CoIr [P4/mmm] by GGA-PBE (remark: doubtful: the cell and its end members may not have kept one structure) -> enthalpy of mixing ΔH_mix with respect to pure Fm3̄m iridium and Fm3̄m cobalt 43.83 meV/atom
CoIr3 [Pm-3m] by r²SCAN+rVV10 (remark: doubtful: it includes the strain energy of another functional's geometry) -> enthalpy of mixing ΔH_mix with respect to pure Fm3̄m iridium and Fm3̄m cobalt 120.3 meV/atom